{"formula": "GeZrO4", "sg": "Pc", "xc": "DFT-r2SCAN", "remark": "doubtful", "average electron effective mass [mₑ]": 0.96}
{"formula": "WSeS", "sg": "#164", "case": "4/4 superlattice", "xc": "PBE+D3(BJ)", "remark": "doubtful", "average electron effective mass [mₑ]": 0.44}
{"formula": "HfSiO4", "sg": "#65", "xc": "DFT-PBEsol", "average electron effective mass [mₑ]": 0.52}
{"formula": "ZnCd2SeSTe", "sg": "#31", "case": "2/2 superlattice", "xc": "DFT-PBEsol", "average electron effective mass [mₑ]": 0.06}
{"formula": "BaSrCuO2Br", "sg": "R3m", "case": "1 + 1 superlattice", "xc": "PBE+D3(BJ)", "average electron effective mass [mₑ]": 1.00}
{"formula": "GaIn2AlN4", "sg": "#6", "case": "2/2 superlattice", "xc": "DFT-r2SCAN", "average electron effective mass [mₑ]": 0.13}
{"formula": "Cs2SnPbCl6", "sg": "P4/mmm", "case": "1 + 1 superlattice", "xc": "DFT (LDA)", "average electron effective mass [mₑ]": 0.18}
{"formula": "Ga2Al2P2AsSb", "sg": "#81", "case": "2/2 superlattice", "xc": "RPBE+D3", "average electron effective mass [mₑ]": 0.17}